Computed values

alpha-quartz SiO2 (P3221), As on Si's site next to C on O's site, charge 0, spin 1/2, about C1 symmetry, nucleus: Si with 4 O at 1.60 to 1.64 Å, 2.81 Å from the atom with the most spin by HSE06 -> net spin on the atom (in its Voronoi cell) 0.014 electrons, net s spin on the atom (in its PAW sphere) 0.005 electrons, net p spin on the atom (in its PAW sphere) 0.007 electrons, net d spin on the atom (in its PAW sphere) 0.003 electrons
exchange reaction TiF4(g) + Al(CH3)2Cl(g) → TiClF3(g) + Al(CH3)2F(g) by ωB97M-V//ωB97X-D3(BJ) (remark: not checked against measurements) -> reaction enthalpy at 298 K 6.6 kJ/mol, Gibbs energy of reaction at 100 °C and 1 bar 1.4 kJ/mol, Gibbs energy of reaction at 200 °C and 1 bar 0.0 kJ/mol, Gibbs energy of reaction at 300 °C and 1 bar -1.4 kJ/mol, Gibbs energy of reaction at 400 °C and 1 bar -2.7 kJ/mol
Cl-doped In2O3 (Ia-3, 9.5×10²⁰ cm⁻³, 2.08% of O sites substituted), neutral dopants arranged periodically, fixed undoped r2SCAN cell, without spin-orbit interaction by r²SCAN (remark: the same calculation in HSE06 missed its lab check) -> calculated change in the band gap (undoped host with as many electrons in jellium) -0.020 eV, rise of the absorption edge (undoped host with as many electrons in jellium) 1.206 eV, optical effective mass (undoped host with as many electrons in jellium) 0.388 m_e, unscreened plasma energy (undoped host with as many electrons in jellium) 1.84 eV
low-density non-crystalline InGaZnO4 (mass density 5.53 g/cm³), O atom (bonded to 1 In and 2 Zn at 1.89 to 2.13 Å), defect-free, melt-quenched sample 8 by LAK on r²SCAN geometries (remark: such values missed their lab check; a learned potential made the glass; the sign means little, as η is near 1) -> quadrupole coupling C_Q of ¹⁷O 4.29 MHz
gas-phase dissociation SnCl2(py) → SnCl(py) + Cl, py: pyridine by r²SCAN-D4//ωB97X-D3(BJ) (remark: not checked against measurements) -> bond dissociation energy at 0 K 4.03 eV
TiAl3 (I4/mmm), dissolved Si, rich limits set by the pure elements or spontaneous vacancies, ignoring other compounds by optB86b-vdW on r²SCAN geometries (remark: the same calculation in r2SCAN missed its lab check; this route is in doubt) -> equilibrium activation energy of diffusion by Al vacancies, from its most stable site (Ti-rich) 2.67 eV, equilibrium activation energy of diffusion by Al vacancies, from its most stable site (Al-rich) 3.21 eV
Si at the coincidence interface of Cu(111) with two sheets of graphene, one solute per 0.66 nm² of interface, 12:13 surface-cell match, rotation angle 16.1°, graphene under -1.5% and -1.5% in-plane strain by rev-vdW-DF2 (remark: the same calculation in r2SCAN missed its lab check; an idealized interface, with no sites tried inside the graphene) -> Rice-Wang change in the work of separation per solute atom (negative if embrittling) (solute on the graphene fracture surface) 4.54 eV
the bcc Mo(110) / 4 atomic planes of rock-salt TaN(001) / bcc Mo(110) junction, listed from the bottom up, matched at 7:5:7 surface cells, strained by up to 0.9%, each crystal's close-packed rows turned from the last one's by 9° then 9° by LAK + Landauer transport (remark: the same calculation in r2SCAN missed its lab check on sharp joins of pure metals; an idealized interface) -> specific resistance 5.52 fΩ m², mean electron reflection probability 86.0 %, Landauer conductance per area 0.1558 ×10¹⁵ S/m²
alpha-aluminum(III) oxide (R-3c), aluminum vacancy next to the hydrogen interstitial, most stable geometry for each charge state by DD-r²SCAN (remark: not checked against measurements) -> lowest principal value of the elastic dipole (positive if it expands the crystal) (charge -2, Fermi level at the valence band top) -1.2 eV, middle principal value of the elastic dipole (positive if it expands the crystal) (charge -2, Fermi level at the valence band top) 9.7 eV, highest principal value of the elastic dipole (positive if it expands the crystal) (charge -2, Fermi level at the valence band top) 14.0 eV
NiSi2, (331) surface, fluorite structure, unreconstructed, terrace ending in a whole Si-Ni-Si layer, vicinal to (111), lowest-energy edge termination in PBEsol at midway chemical potentials, whose least coordinated atom is Ni with 6 neighbours, stoichiometric by r²SCAN+rVV10 on rescaled PBEsol geometries (remark: not checked against measurements) -> work function 4.82 eV
HLiPd (P4/mmm), r2SCAN-relaxed structure by PBEsol + Boltzmann transport with a constant mean free path (remark: the same calculation in r2SCAN missed its lab check) -> apparent carrier density from the size of the mean Hall coefficient at 295 K 6.75 ×10²² cm⁻³, Hall mobility at 295 K per nm of mean free path 0.631 cm²/(V s)
amorphous SiOCN with 11% H (modelled as Si40O40N18C10H14), reaction Si-O + H2O → Si-OH + H-O of one molecule with one Si-O bond, at one 1.62 Å bond picked as typical, with the attacked Si bonded to 3 O and 1 N, and the leaving O to 2 Si at an angle of 120° to the bond, before the molecule comes by r²SCAN+rVV10 (remark: the glass is a bond-switching model) -> Bader charge of the attacked Si 3.21 e, Bader charge of the leaving O -1.64 e